Simulation summary

DFT-PBEsol predicts that Au2 Cd1 I4 [P-42m, No. 111] (remark: doubtful) has an average high-frequency dielectric constant of 6.837 and a long-wavelength index of refraction (isotropic average) of 2.615.
DFT-HSE06 gives Al4 Ge1 Hf1 O10 [Amm2, No. 38] a d_max from Al to its first coordination shell of 2.197 Å.